DFT results

## Bi1 Sb1 in No. 160
r2SCAN+D4 results
bulk modulus: 36 GPa

## AlSbO4 in Cmmm
DFT-HSE06 results
calculated VBM–CBM gap: 3.8 eV